DFT results

## TaMo5 [P-3m1], (10-10) surface, 11.6 Å film
MACE-MPA-0 (machine-learned potential) results
γ_surf: 3.10 J m-2

## CsNa2Bi [P-3m1], (0001) slab, 11.4 Å thick layer
HSE06 results
γ_surf: 0.03 J m-2